Computed values

According to r2SCAN, SnMg3Te4 (space group I-42m, no. 121) has a formation enthalpy of -0.8 eV per atom.

According to LDA, Ti2Au2C (space group R-3m) has a formation enthalpy of -0.6 eV per atom.

According to rev-vdW-DF2, Zr2IClBr4 (space group Pm, no. 6) has a formation enthalpy of -1.7 eV per atom.

According to HSE06, Zr3RuCd2 (space group P4/mmm) (remark: doubtful: it includes the strain energy of another functional's geometry) has a formation enthalpy of -0.3 eV per atom.

According to r2SCAN+SOC, AgBaSbSe3 (space group P21/m, no. 11) (remark: doubtful: it includes the strain energy of another functional's geometry) has a formation enthalpy of -0.9 eV per atom.

According to r2SCAN, Nb4C3 (space group I4/mmm) has a formation enthalpy of -0.6 eV per atom.

At the AM05 level, InScLaN3 (space group P2/m, no. 10) (remark: doubtful: it includes the strain energy of another functional's geometry) shows a formation enthalpy of -1.0 eV per atom.

At the rVV10 level, TiCu3Zn4 (space group P4/mmm) (remark: doubtful: it includes the strain energy of another functional's geometry) shows a formation enthalpy of -0.1 eV per atom.

At the MACE-MPA-0 (machine-learned potential) level, Ba3Sc2ZrO9 (space group P-3m1) shows a formation enthalpy of -3.1 eV per atom.

According to LDA, Zn6SSe5 (space group P3m1) (remark: doubtful: it includes the strain energy of another functional's geometry) has a formation enthalpy of -0.7 eV per atom.

At the BEEF-vdW level, HgCdSe2 (space group P4/mmm, no. 123) shows a formation enthalpy of -0.2 eV per atom.

According to r2SCAN, Ca2CdZnSe4 (space group R3m) has a formation enthalpy of -1.3 eV per atom.

At the HSE06 level, Cd2Zn2RhSc (space group Imm2, no. 44) shows a formation enthalpy of -0.3 eV per atom.

According to HSE06, Ni2PtZnN (space group P4/mmm, no. 123) has a formation enthalpy of -0.1 eV per atom.

At the r2SCAN+D4 level, MgCaAsCl (space group R-3m, no. 166) shows a formation enthalpy of -1.7 eV per atom.

At the LDA level, AgGaSiSe4 (space group I-4) shows a formation enthalpy of -0.4 eV per atom.

According to rVV10, MoSnS3Te (space group P3m1, no. 156) has a formation enthalpy of -0.4 eV per atom.

At the PET-MAD-S 1.6 (machine-learned potential) level, Na2CsP (space group R-3m, no. 166) shows a formation enthalpy of -0.4 eV per atom.

At the LDA level, PbCs2Cl4Br2 (space group I4/mmm, no. 139) shows a formation enthalpy of -1.6 eV per atom.

At the MACE-MPA-0+D3(BJ) (machine-learned potential) level, AlClBr2 (space group P1) shows a formation enthalpy of -1.5 eV per atom.

At the PET-OMAD-S (machine-learned potential) level, Ga4NP2Bi (space group Pmm2, no. 25) shows a formation enthalpy of -0.1 eV per atom.

At the PET-OMAD-S (machine-learned potential) level, Pd2Mo (space group Immm, no. 71) shows a formation enthalpy of -0.1 eV per atom.

At the RPA@r2SCAN level, Al2Au3Sc (space group P4/mmm, no. 123) shows a formation enthalpy of -0.5 eV per atom.

At the r2SCAN+D3(BJ) level, Ba3As2P (space group P-62m, no. 189) shows a formation enthalpy of -1.3 eV per atom.

At the optB88-vdW level, AlGaSb2 (space group C2/m, no. 12) (remark: doubtful: it includes the strain energy of another functional's geometry) shows a formation enthalpy of -0.1 eV per atom.

According to SCAN+rVV10, GaV4Ge (space group P4/mmm, no. 123) (remark: doubtful: it includes the strain energy of another functional's geometry) has a formation enthalpy of -0.4 eV per atom.

According to r2SCAN, SnIn2GeSe4 (space group P2/m, no. 10) has a formation enthalpy of -0.4 eV per atom.

According to PBEsol, NbMoRuPt (space group Pmmm) has a formation enthalpy of -0.3 eV per atom.

At the BEEF-vdW level, PtV3N (space group Pm-3m, no. 221) shows a formation enthalpy of -0.7 eV per atom.

According to LDA, In5AlNi2Ir4 (space group I4/mmm, no. 139) has a formation enthalpy of -0.2 eV per atom.

According to PET-MAD-S 1.6 (machine-learned potential), Sn2Ge2RuP4 (space group P1, no. 1) has a formation enthalpy of -0.2 eV per atom.

According to r2SCAN, Ni2TaZr3 (space group Fmm2, no. 42) has a formation enthalpy of -0.3 eV per atom.